DFT results

hydroxylated wurtzite ZnO(0001), with 5.6 bridging OH per nm², surface Zn atom (bonded to 3 O, and to O of the adsorbate; 1.3 Å below the adsorbate-free surface's top heavy atom; Zn-O 1.96 to 2.00 Å, Zn-adsorbate O 1.93 Å) beside intact adsorbed acetic acid, coverage 0.92 per nm²
functional: r2SCAN ΔSCF on r2SCAN+rVV10 geometries
remark: the slab has an unscreened polarization field; at best metastable, as a reacted form is lower; a bond of the surface opens
final-state (screening) part of the Zn 2p3/2 shift (relative to the substrate's own line): 0.16 eV